Calculated properties

CHC* on Mo(321), A = 1.11 nm² by optB88-vdW//rev-vdW-DF2 (remark: a forced packing, past saturation) -> mean formation energy per adsorbate (11.7 per nm², against CH4(g) and H2(g)) 2.60 eV
P* adlayer on a tetragonal MoSi2(110) slab (Mo/Si termination), A = 1.25 nm² by RPBE//rev-vdW-DF2 (remark: not checked against measurements; at best metastable in rev-vdW-DF2) -> mean formation energy per adsorbate (16.8 per nm², against PH3(g) and H2(g)) 0.06 eV
NH2* on Ru(10-15), A = 1.35 nm² by optB88-vdW//rev-vdW-DF2 -> mean formation energy per adsorbate (13.3 per nm², against NH3(g) and H2(g)) -0.34 eV, mean formation energy per adsorbate (14.8 per nm², against NH3(g) and H2(g)) -0.17 eV
Si-terminated C49-TiSi2(021) (unit cell with a < c < b) with an adsorbed layer of SiCl, A = 1.36 nm² by RPBE//rev-vdW-DF2 (remark: not checked against measurements) -> mean formation energy per adsorbate (0.7 per nm², against SiH4(g), HCl(g) and H2(g)) -1.09 eV, mean formation energy per adsorbate (3.7 per nm², against SiH4(g), HCl(g) and H2(g)) -0.86 eV, mean formation energy per adsorbate (7.4 per nm², against SiH4(g), HCl(g) and H2(g)) -0.69 eV, mean formation energy per adsorbate (8.8 per nm², against SiH4(g), HCl(g) and H2(g)) -0.45 eV, mean formation energy per adsorbate (11.1 per nm², against SiH4(g), HCl(g) and H2(g)) -0.24 eV